Crystal; Symmetry; Case; Theory; Result
SrYAgSe3; Cmcm; holes; HSE06 with spin–orbit coupling; "highest power factor over relaxation time (300 K) 5.1 ×10¹⁰ W/(m K² s); highest power factor over relaxation time (600 K) 15 ×10¹⁰ W/(m K² s); highest power factor over relaxation time (900 K) 26 ×10¹⁰ W/(m K² s)"
TlPd3O4; Fm-3m; temp. 300 K; r2SCAN; "frequency below which heat is carried (50%) 99 cm-1; frequency below which heat is carried (90%) 252 cm-1"